| formula | symmetry | system | method | remark | result |
|---|---|---|---|---|---|
| L12 AgPt<sub>3</sub> | - | substitutional Li on the Pt site (Li<sub>Pt</sub>), 1 in 24 | r2SCAN+D3(BJ)+SOC | doubtful: it includes the strain energy of another functional's geometry | substitutional energy -0.99 eV |
| Ti2PdAl8 | P4/mmm | - | HSE06 | - | electronic DOS in a window of about ±0.4 eV centered on the Fermi energy 0.372 states/eV per atom |
| PtPd8Sn2 | - | (001) film, about 12 Å thick (on the ordered crystal's own axes) | HSE06 | - | theoretical band gap 0.00 eV |
| TaMo2S3Se3 | Cm | - | rVV10 | - | cell volume per atom 20.3 Å3/atom |
| AlIn<sub>5</sub>As<sub>4</sub>Sb<sub>2</sub> | No. 1 | substitutional Se on the Sb site (Se<sub>Sb</sub>) (next to 1 Al and 3 In), 1 in 4 | LDA | doubtful: it includes the strain energy of another functional's geometry | substitutional energy -0.44 eV |
| Cs2AgAuCl2Br4 | I4/mmm | S substituting for Cl, 1 in 8 | HSE06 | - | M<sub>tot</sub> per cell 1 μ_B |
| MgHg3S4 | P-43m | - | r2SCAN | - | harmonic mean of the directional hole effective masses 0.265 m0 |
| SnSi<sub>7</sub>C<sub>2</sub>Ge<sub>6</sub> | No. 44 | neutral Si-on-Ge antisite defect (Si<sub>Ge</sub>) (site 1 of 3), 32-atom cell | GFN1-xTB (tight binding) | doubtful: this method may have relaxed the cell to another structure than the given one | electronic DOS in a window of about ±0.4 eV centered on the Fermi energy 0.309 states/eV per atom |